DFT results

Crystal & System & Method & Remark & Mean nearest-neighbor distance of Ta [Å] & Displacement of Ta from the lattice site [Å] & Magnetic moment per dopant [μB] & Mean nearest-neighbor distance of the replaced atom in the undoped host [Å] \\
\hline
substitutionally Ta-doped HfS$_2$ (P-3m1, 2.08% of Hf sites, 3.1×10²⁰ cm⁻³) & bulk layered crystal, periodic array of neutral dopants, at the undoped r2SCAN+rVV10 lattice, site symmetry -3m & r²SCAN+rVV10 & not checked against measurements & 2.483 & 0.00 & 0.81 & 2.539 \\